{"compound": "the gas-phase dissociative electron attachment e⁻ + Rh(acac)(CO) → Rh(CO)⁻ + acac", "system": "acac: acetylacetonato", "method": "PBE0-D3(BJ)//ωB97X-D3(BJ)", "remark": "not checked against measurements", "Eth (thermochemical, 0 K) [eV]": 2.24}